Q: What does PBEsol on HSE06 geometries give for a Zr atom occupying a Si lattice site next to a F interstitial defect (Zr_{Si}–F_{i}) in low quartz (SiO2) (charge 0, spin 1/2, about C1 symmetry, nucleus: Si with 4 O at 1.61 to 1.63 Å, 3.53 Å from the atom with the most spin) (remark: the isotropic part lacks core polarization)?
A: The Fermi-contact hyperfine coupling a for silicon-29 is -0.05 MHz and the anisotropic part b of the silicon-29 hyperfine interaction (where A∥ = a + 2b) is -0.35 MHz.

Q: What does LAK on r2SCAN geometries give for an O atom (of a hydroxyl; neighbours In at 2.14 Å (which has 5 O), In at 2.18 Å (6 O), In at 2.59 Å (6 O); H at 1.003 Å; 1.0 Å from the defect) at interstitial H (charge -1; as a hydroxyl; nearest metals In at 2.6 Å, In at 2.6 Å, In at 2.6 Å, Ga at 2.7 Å and Zn at 2.9 Å) in a-In–Ga–Zn–O with cation ratio In:Ga:Zn = 5:1:6 (remark: such values missed their lab check; a learned potential made the glass; it may ionize in a larger cell; metals trap two of the electrons, and in HSE06 such forms are almost never as stable as charge +1; includes a lasting rearrangement of the glass; the sign means little, as η is near 1)?
A: The ¹⁷O quadrupole coupling C_Q (eQV_zz/h) is -4.05 MHz and the EFG asymmetry parameter η is 0.75.

Q: What does HSE06 on r2SCAN geometries give for a Ga atom (neighbours O at 1.84, 1.85 and 1.86 Å; H at 1.62 Å; nearest metal Zn at 2.95 Å; 1.62 Å from the defect) at an O vacancy holding one H (charge +1; as H on metal; the missing O was bonded to 1 In, 1 Ga and 1 Zn; nearest metals Ga at 1.9 Å, Zn at 2.2 Å, Zn at 2.7 Å, In at 3.0 Å and Ga at 3.7 Å) in amorphous In-Ga-Zn oxide (In:Ga:Zn = 2:1:2) (remark: such values missed their lab check; a learned potential made the glass)?
A: The C_Q (e²qQ/h) of ⁷¹Ga is -11.0 MHz and the EFG asymmetry parameter η is 0.60.

Task: estimate the LAK on r2SCAN geometries result for rutile GeO2 (P42/mnm) doped with F on 2.08% of the O sites (1.5×10²¹ cm⁻³) (neutral dopants in a periodic supercell, undoped r2SCAN lattice parameters, without SOC) (remark: the same calculation in HSE06 missed its lab check).
Answer: Fermi energy EF above the valence-band maximum (VBM) 4.039 eV, increase in the optical gap ΔEg,opt 1.408 eV, optical effective mass of electrons m*_opt 0.497 m0 and unscreened plasma energy ħω_p 2.03 eV

Task: estimate the LAK on r2SCAN geometries result for a Zn atom (bonded to 4 O; to 5 O without the defect; 3.78 Å from the defect) at interstitial H (charge -1; as H on metal; nearest metals Ga at 1.5 Å, Zn at 2.1 Å, Ga at 2.7 Å, Zn at 2.9 Å and Ga at 3.1 Å) in a-GaZnO (Ga:Zn = 1:1) (remark: such values missed their lab check; a learned potential made the glass; usually not the lowest form at this charge).
Answer: ⁶⁷Zn NQCC (C_Q) 41.9 MHz

Task: estimate the rev-vdW-DF2 result for RuH2 adsorbed on Al/Ru-terminated RuAl(110) (remark: some starts fell apart, so it may be short-lived).
Answer: q_ads (Bader) -1.09 e, ΔΦ (after minus before adsorption) at one adsorbate per 1.01 nm² -0.02 eV and upper end of the adsorbate's harmonic vibrational spectrum 1423 1/cm

Q: What does HSE06 give for Al on Hf's site next to N on O's site in HfZrO4 in Pc (polar orthorhombic phase, Hf and Zr in alternate (001) planes, charge +1, spin 1/2, on the O site with 2 Hf and 1 Zr at a mean 2.11 Å, about C1 symmetry, nucleus: O with 2 Zr at 2.03 to 2.15 Å and 1 Hf at 2.09 Å, 2.61 Å from the atom with the most spin)?
A: The ¹⁷O Fermi contact term is -9.24 MHz, the electron–nuclear dipolar coupling constant T for ¹⁷O (A∥ = A_iso + 2T) is -4.96 MHz, the nuclear quadrupole coupling constant of ¹⁷O is 1.69 MHz, the EFG asymmetry parameter η is 0.32, the Voronoi spin population of the atom is 0.028 electrons and the s-orbital spin population in the atom's PAW sphere is 0.001 electrons.

Q: What does r2SCAN+rVV10 with HSE06 band edges give for a Mo atom occupying an Al lattice site (Mo_{Al}) in ordered AlSb0.5As0.5 in P-4m2, No. 115 (ordered phase of the alloy) (remark: such peaks were too low in GaN)?
A: The emission maximum assuming radiative hole capture by a center of charge 0 is 0.47 eV.

Q: What does HSE06 on r2SCAN geometries give for a Ga atom (bonded to 4 O; 2.76 Å from the defect) at an O vacancy (charge 0; the missing O was bonded to 4 Ga; nearest metals Ga at 1.9 Å, Ga at 1.9 Å, Ga at 2.4 Å, Ga at 2.8 Å and Ga at 3.1 Å) in a-InGaO (In:Ga = 1:5) (remark: such values missed their lab check; a learned potential made the glass; includes a lasting rearrangement of the glass)?
A: The C_Q (e²qQ/h) of ⁷¹Ga is -11.3 MHz.

Q: What does RPBE//r2SCAN+rVV10 give for the reaction Zn(CH3)2(g) → ZnCH3* + CH3* (dissociative adsorption; ZnCH3 goes to the As atom and CH3 to the In atom) at two bonded surface atoms (bare In and bare As) on bare InAs(110) surface (A = 1.57 nm² per surface cell) (remark: not checked against measurements)?
A: The adsorption energy before reaction (negative if bound) is 0.35 eV and the overall reaction energy, from the separated reactants to the product is -0.14 eV.

Q: What does binary-encounter-Bethe (BEB) theory on Hartree-Fock orbitals with an ωB97M-V threshold give for gaseous SiF2(OEt) (name: ethoxodifluorosilicon) (remark: this method missed its lab check)?
A: The peak total electron-impact ionisation cross-section is 10.4 Å².

Q: What does r2SCAN+rVV10 give for the ZrN(100) surface carrying 7.2 adsorbed chlorine atoms per nm², with no adsorbates beforehand (surface area of 0.84 nm² per cell) (remark: from a provisional projection)?
A: The ICOHP(Cl-Zr), mean for added Cl bonded to 1 Zr is -5.42 eV and the mean ICOBI per Cl–Zr bond, added Cl with 1 Zr neighbors is 0.96.

Task: estimate the RPBE on rescaled r2SCAN geometries result for one I atom captured by the Hf monovacancy in HfN in Fm-3m, No. 225 (I neighbouring 6 N and 12 Hf, vacancy creation included, I from HI precursor giving off H2, Hf removed to its elemental phase) (remark: not checked against measurements).
Answer: heat of solution without zero-point correction 8.42 eV and ZPE-corrected solution energy (ZPE from r2SCAN) 8.44 eV

Task: estimate the r2SCAN molecular dynamics result for one impact of a neutral 50 eV Ar atom on bare (111) face of Cu (polar angle of incidence 75°, impact parameters of 1.68 Å and 0.98 Å with respect to two first-layer Cu atoms, surface temperature 0 K, depth counted downward from the top host atom) (remark: one trajectory, not a mean).
Answer: slab kinetic energy at 145.8 fs 0.70 eV and slab kinetic energy at 185.9 fs 0.80 eV

Task: estimate the r2SCAN+rVV10 on rescaled r2SCAN geometries result for Cl trapped at a vacancy of C in Ta2AlC in P63/mmc (Cl next to 6 Ta and 6 C, including the vacancy's formation, Cl taken from Cl2 gas, removed C referred to the pure element) (remark: not checked against measurements; a site further from the vacancy may bind it more).
Answer: heat of solution without zero-point correction 5.27 eV and ZPE-corrected solution energy (ZPE from r2SCAN) 5.32 eV

Task: estimate the r2SCAN on r2SCAN+rVV10 geometries result for the reaction In-O + H2 → In-H + H-O of one molecule with one In-O bond in InGaZnO4 glass (a single bond of length 2.09 Å selected for low TS energy, target In bound to 5 O, departing O bound to 1 Zn plus 2 In at 93° and 132° from the bond) (remark: barely checked against measurements; a learned potential made the glass; other bonds change too; probably about 0.2 eV too low, to judge by coupled cluster on molecules; the search is unsure in glasses with a metal; reducing the cations instead may be far more favourable).
Answer: activation energy Ea from the lowest-energy pre-reaction state at the bond 0.20 eV

Q: What does harmonic transition-state theory on optB88-vdW//rev-vdW-DF2 give for the surface reaction RhO2_ads → RhO_ads + O_ads on single-crystal Rh(100) (remark: the same calculation in rev-vdW-DF2 missed its lab check on barriers)?
A: The log10 of the forward rate constant in s⁻¹ at 200 °C is 8.6, the log10 of the forward rate constant in s⁻¹ at 300 °C is 9.4, the log10 of the forward rate constant in s⁻¹ at 400 °C is 10.0 and the log10(k_rev/s⁻¹) at 300 °C, per site at unit coverages is 9.6.

Q: What does HSE06 ΔSCF give for a Ga atom (bonded to 2 N at 1.86 to 1.88 Å and 1 O at 1.91 Å; 1.8 Å from the defect's centre; 1.0 Å into the GaN from the interface at the Ga face (0001) of GaN) at an N vacancy (charge +3; 1.3 Å into the GaN from the interface at the Ga face (0001) of GaN) in a stack of GaN capped with SiO2 on its polar surfaces (remark: atoms' shifts narrowly missed their lab check; one small model of the interface; includes a wider rearrangement of the stack; atoms move off their sites; not converged with the cell's size)?
A: The Ga 2p core-level shift relative to the same atom in the defect-free structure is 1.89 eV.

Task: estimate the r2SCAN result for a N atom occupying a C lattice site next to a vacancy on the C sublattice (N_{C}–V_{C}) in zincblende SiC (3C polytype, charge 0, Cs symmetry, atom: the defect's N, with 3 Si as neighbours).
Answer: maximum eigenvalue of the atom's 3×3 on-site Hessian block (all other atoms frozen) 26.2 eV/Å², on-site IFC (intermediate axis, other atoms fixed) 25.2 eV/Å² and on-site IFC (softest axis, other atoms fixed) 10.4 eV/Å²

Task: estimate the HSE06 on r2SCAN geometries result for a Zn atom (bonded to 3 O; to 4 O without the defect; 1.72 Å from the defect) at an O vacancy with one H 2.9 Å away (charge -1; as H on metal; the missing O was bonded to 1 Ga and 3 Zn; the metals nearest to the vacant site are Zn at 1.7 Å, Ga at 1.7 Å, Zn at 1.7 Å, Zn at 2.6 Å and Zn at 2.9 Å) in amorphous In-Ga-Zn oxide (In:Ga:Zn = 1:3:6) (remark: such values missed their lab check; a learned potential made the glass; metals trap two of the electrons, and in HSE06 such forms are almost never as stable as charge +1).
Answer: ⁶⁷Zn NQCC (C_Q) 14.5 MHz

Q: What does r2SCAN give for InGaZnO4 (space group R3m) doped with 3.1×10²¹ cm⁻³ Sb on 25% of the Zn sites (crystal with Ga and Zn in separate layers, neutral periodic doping, lattice not relaxed after doping (undoped r2SCAN), site symmetry 1, without SOC) (remark: the same calculation in HSE06 missed its lab check; the host is distorted throughout the cell; another form is close in energy, and other methods may prefer it)?
A: The optical effective mass of electrons m*_opt is 0.792 m0 and the unscreened plasma energy ħω_p is 2.31 eV.

Task: estimate the r2SCAN-D4/SMD//B3LYP-D4 result for the aqueous-phase hydrolysis of the In-As linkage by water in the In(OH)2(H2O)-AsH2 cluster representing InAs (microsolvated by 4 additional waters, hydrolysis in pure water) (remark: this method missed its lab check; the metal has fewer neighbors than in many solids, so may react far more easily than its film; the metal may hold too few waters; ωB97M-V's barriers on metals are below measured ones).
Answer: activation free energy at 25 °C (largest rise from the reactants or any earlier minimum) 90.6 kJ/mol and lg(k/s⁻¹) per bond from Eyring theory in pure H2O at 25 °C -3.1

Q: What does r2SCAN+rVV10 give for polar orthorhombic ZrO2 (space group Pca2₁) ((101) film, in-plane biaxial strain -3%, best (lowest) unconstrained path found for reversing P in 32 f.u.)?
A: The transition-state cell volume normalized per cation site is 33.86 Å³ and the calculated E_gap (at the transition state) is 4.62 eV.

Task: estimate the HSE06+D3(BJ)//r2SCAN+rVV10 result for a 2-atom Mn cluster on Si(100)-(2×1):H with one H on each dimer atom (lowest energy found, reactions with the surface allowed) (remark: the same calculation in r2SCAN+rVV10 missed its lab check; an atom lies within the surface; the lowest form lies wholly beneath the top layer; another search's cluster is lower in this method; it reacts with the surface, and a lower structure may well be missing).
Answer: energy gain per atom on clustering of isolated adatoms (positive if clustering is favorable) 0.25 eV and per-atom atomization energy of the supported cluster, to free atoms and the bare surface 1.04 eV

Task: estimate the r2SCAN+rVV10//rev-vdW-DF2 result for SiH4 coadsorbed with a pre-existing CH3 adlayer (10.3 per nm²) on Si-terminated C54-TiSi2(111) (in-plane cell area 1.36 nm²) (remark: the same calculation in rev-vdW-DF2 missed its lab check on clean surfaces; the surface itself rearranges; a pose with a barely broken bond is lower; an adsorbed state may be short-lived; the layer has a lower arrangement that the search missed; may include a further rebuilding of the surface).
Answer: change in adsorption energy relative to the clean surface (positive = weaker binding) -0.03 eV

Task: estimate the PBEsol on HSE06 geometries result for a vacancy on the O sublattice next to a vacancy on the O sublattice (V_{O}–V_{O}) in zircon (ZrSiO4) (charge -1, spin 1/2, about C2 symmetry, nucleus: Zr with 6 O at 2.23 to 2.32 Å, with the most spin) (remark: not checked against measurements; this charge is never the stable one).
Answer: ⁹¹Zr quadrupole coupling constant CQ -18.7 MHz

Task: estimate the r2SCAN+rVV10 result for a shorted capacitor of polar (Pca21) ZrO2 (001) between Zr-ended ZrB2(0001) electrodes (8 cation planes thick, AlB2-type ZrB2 strained to fit the film, abrupt single-domain model, polarization counted from cubic fluorite) (remark: this method missed its lab check; includes any change in the interface's bonding).
Answer: change in electron barrier height on polarisation reversal (pointing away from the electrode minus towards it) 0.40 eV and effective screening length λ_eff 0.035 Å

Q: What does HSE06 ΔSCF on r2SCAN geometries give for a Ta atom occupying a Ga lattice site (Ta_{Ga}) in CuAu-I ordered In0.5Ga0.5As in P-4m2, No. 115 (In and Ga in alternate (001) planes (the real alloy is mostly random), charge +2, atom: As with 1 Ta at 2.47 Å, 1 Ga at 2.56 Å and 2 In at 2.70 Å, 2.5 Å from the defect) (remark: such values missed their lab check; one k-point can split like atoms by about 0.3 eV)?
A: The ΔBE(As 3d) vs. defect-free bulk is 0.53 eV.

Task: estimate the HSE06-D3(BJ)//r2SCAN+rVV10 result for the ligand transfer F* + GeCl4 → Cl* + GeFCl3, which hands Cl to a top Ga atom (originally bonded to 5 F) on fivefold-coordinated site on GaF3(01-12) (surface area of 2.01 nm² per cell) (remark: not checked against measurements; the ligand ends on another atom).
Answer: energy change from the most tightly bound state found to the separated products 1.13 eV

Task: estimate the r2SCAN result for interstitial H near the interface of SiO2 on relaxed Si0.25Ge0.75(001) (5.7 Å into the amorphous SiO2 from interface 2, bonded to 1 O at charge +1, bonded to 1 Si at charge -1, Fermi level at the VBM of Si0.25Ge0.75, against H2 molecules) (remark: one site in one model; not checked against measurements).
Answer: ΔEf, charge state +1 1.82 eV and ΔEf, charge state 0 2.32 eV

Task: estimate the r2SCAN result for an O atom (bonded to 2 Ga and 2 Zn; 2.92 Å from the defect) at an O vacancy (charge 0; the missing O was bonded to 2 Ga and 1 Zn; nearest metals Ga at 1.4 Å, Ga at 1.7 Å, Zn at 2.1 Å, Ga at 3.5 Å and Ga at 3.8 Å) in a-GaZnO (Ga:Zn = 2:1) (remark: not checked against measurements; a learned potential made the glass; with the core hole its sign may differ).
Answer: O 1s XPS binding energy shift (initial-state approximation) referenced to the mean of all O sites in the defect-free film 0.33 eV and initial-state ΔBE(O 1s) vs. the same atom without the defect -0.01 eV

Task: estimate the HISS result for fluorine interstitial (F_i) in a-In-Ga-Zn-O with In:Ga:Zn = 2:1:1 (site where it relaxes to a fluoride ion at charge -1, F bonded to In at 2.14 Å, Zn at 2.26 Å, Ga at 2.30 Å, EF at the conduction band bottom, against ½F2) (remark: a learned potential made the glass; not checked against measurements; one site in one model; includes a lasting rearrangement of the glass).
Answer: ΔEf (charge -1) -3.50 eV